Computed values

[HSEsol] ordered Cs0.5Rb0.5NbN2 (F-43m): theoretical bandgap energy = 2.62 eV
[r²SCAN] zircon-type LuVO4 (I41/amd), Ir substituting for V, 1 in 6: a = 7.024 Å, c-axis lattice parameter = 6.281 Å, mean distance between the dopant and its 4 nearest neighbours = 1.838 Å, volume change per atom = 1.308 %
[DFT-LDA] ordered HfSi0.5Ge0.5O4 (I-4m2) (remark: doubtful: it includes the strain energy of another functional's geometry): E_f = -3.31 eV per atom
[mTASK] CoRh2ScC (P4/mmm): density of states within about 0.4 eV of the Fermi energy = 0.313 states/eV per atom
[DFT-LDA] ordered HfS0.5Te1.5 (C2/m), 2D form, 2 ML: density of states within about 0.2 eV of the Fermi energy = 0.205 states/eV per atom
[PET-OMat-S (machine-learned potential)] AlScAs2S8 (P-4): atomic volume = 26.9 Å³/atom
[r²SCAN] AlGa7N5P3 (Pm), neutral missing N atom (v_N) (site 2 of 5), pure-element reservoirs, 32-atom supercell: E_form = 1.92 eV
[DFT-LDA] MgMn2Rh3 (P4/mmm), (101) surface, 11.4 Å film: magnetization M = 1.32 Bohr magnetons per atom
[r²SCAN] InPdTi6 (Pm-3), Pd-site Au (Au_Pd), 1 of 4 replaced: density of states within about 0.4 eV of the Fermi energy = 1.133 states/eV per atom
[DFT-LDA] ordered GaTe0.25Se0.375S0.375 (P1), neutral missing Te atom (v_Te) (site 2 of 2), pure-element reservoirs, 32-atom supercell (remark: doubtful: it includes the strain energy of another functional's geometry): E_form = 1.79 eV
[r²SCAN] full-Heusler AlCo2Mn, Mn-site Sn (Sn_Mn), 1 of 8 replaced: density of states within about 0.4 eV of the Fermi energy = 0.679 states/eV per atom, spin polarisation in the vicinity of the Fermi level = 21.62 %, M_tot per cell = 30.54 μB, maximum local spin moment = 3.053 μB
[GGA-PBEsol] Ti2Te3 (C2/m), (010) surface, 3.7 Å film (remark: doubtful: the gap is so narrow that the bands may be crossed or inverted): theoretical direct band gap = 0.070 eV
[PET-MAD-S 1.6 (machine-learned potential)] AlTi8Sb2 (C2/m): lowest optical phonon frequency at Γ (imaginary shown as negative) = 84.26 cm-1
[r²SCAN] NiCo4Si10 (I4/mmm): density of states within about 0.4 eV of the Fermi energy = 0.277 states/eV per atom
[HSE12] InCaGe (P63/mmc), neutral missing In atom (v_In), 36-atom simulation cell: density of states within about 0.4 eV of the Fermi energy = 0.150 states/eV per atom
[r2SCAN+rVV10] NiV (P4/nmm), Ni-site Au (Au_Ni), 1 of 16 replaced: substitution energy E_sub = 0.70 eV